MACE-MPA-0 (machine-learned potential) gives cubic Co(111) surface in Fm-3m, cubic (16.0 Å film) a surface energy of 2.26 J/m2. When Co (Fm-3m) is measured, the mean surface energy is 1.95 J/m² (solid-vapour, near melting point).